When Li3ScF6 (No. 165) is calculated with r2SCAN0, the calculated smallest direct gap is 10.70 eV, the crystal density is 2.94 g/cc and the ΔE vs. competing phases is 12 meV atom⁻¹.
When Ca3La2N4 (No. 2) is calculated with r2SCAN, the calculated smallest direct gap is 0.47 eV.